Sc$_{4}$Ba$_{3}$O$_{9}$ (R$\bar{3}$m) | MACE-MPA-0+D3(BJ) (machine-learned potential) | polycrystalline shear modulus in the Voigt-Reuss-Hill approximation 67.16 GPa | Young's modulus E in the Hill approximation 171.0 GPa | elastic modulus C$_{11}$ 240.5 GPa | elastic modulus C$_{12}$ 80.67 GPa | elastic modulus C$_{13}$ 53.81 GPa | elastic modulus C$_{33}$ 273.2 GPa
Al$_{5}$InPAs$_{5}$ (Cm) | PET-OMat-S (machine-learned potential) | polycrystalline shear modulus in the Voigt-Reuss-Hill approximation 37.82 GPa | Young's modulus E in the Hill approximation 95.17 GPa | Voigt-Reuss-Hill Poisson ratio ν$_{VRH}$ 0.258 | H$_{V}$ (empirical estimate) 5.711 GPa | polycrystalline longitudinal sound velocity 5.537 km/s | transverse acoustic velocity v$_{T}$ in polycrystalline form 3.161 km/s
Zn2Ge2P3Sb (C2) | LDA | polycrystalline shear modulus in the Voigt-Reuss-Hill approximation 47.60 GPa | Young's modulus E in the Hill approximation 118.6 GPa | highest Γ-point phonon frequency of the simulation cell 372.2 cm⁻¹ | Voigt-Reuss-Hill Poisson ratio ν$_{VRH}$ 0.246 | polycrystalline longitudinal sound velocity 5.394 km/s | transverse acoustic velocity v$_{T}$ in polycrystalline form 3.131 km/s
Pt$_{3}$Co$_{2}$ (I4/mmm) | MEAM (force field) | polycrystalline shear modulus in the Voigt-Reuss-Hill approximation 80.57 GPa | Young's modulus E in the Hill approximation 217.2 GPa | elastic modulus C$_{11}$ 370.0 GPa | elastic modulus C$_{12}$ 195.4 GPa | elastic modulus C$_{13}$ 192.0 GPa | elastic modulus C$_{33}$ 276.1 GPa
ordered Hf$_{0.4}$Zr$_{0.6}$Se$_{2}$ (C2/m) | rVV10 | polycrystalline shear modulus in the Voigt-Reuss-Hill approximation 22.68 GPa | Young's modulus E in the Hill approximation 56.20 GPa | Voigt-Reuss-Hill Poisson ratio ν$_{VRH}$ 0.239
ZrLi$_{2}$Na$_{2}$S$_{3}$O (Cm) | MACE-MPA-0+D3(BJ) (machine-learned potential) | polycrystalline shear modulus in the Voigt-Reuss-Hill approximation 26.19 GPa | Young's modulus E in the Hill approximation 65.83 GPa | highest Γ-point phonon frequency of the simulation cell 453.4 cm⁻¹ | Voigt-Reuss-Hill Poisson ratio ν$_{VRH}$ 0.257 | polycrystalline longitudinal sound velocity 5.304 km/s | transverse acoustic velocity v$_{T}$ in polycrystalline form 3.035 km/s
Ni$_{3}$MnSe$_{6}$ (R$\bar{3}$) | MACE-MPA-0 (machine-learned potential) | polycrystalline shear modulus in the Voigt-Reuss-Hill approximation 28.73 GPa | Young's modulus E in the Hill approximation 73.26 GPa | elastic modulus C$_{11}$ 118.1 GPa | elastic modulus C$_{12}$ 49.79 GPa | elastic modulus C$_{13}$ 31.04 GPa | elastic modulus C$_{33}$ 61.97 GPa
Ir2PdSi2 (P4/mbm) | SevenNet-0 (machine-learned potential) | polycrystalline shear modulus in the Voigt-Reuss-Hill approximation 32.95 GPa | Young's modulus E in the Hill approximation 94.64 GPa | elastic modulus C$_{11}$ 288.9 GPa | elastic modulus C$_{12}$ 263.1 GPa | elastic modulus C$_{13}$ 196.5 GPa | elastic modulus C$_{33}$ 326.4 GPa